Q: What does sX-LDA give for ordered In0.25Ga0.5Al0.25As (I-42m)?
A: The computed band gap is 1.3 eV.

Q: What does HSE06 give for Al2N3Sc (I-4m2) (under uniaxial strain of -2.25% in the [100] direction)?
A: The computed band gap is 3.5 eV.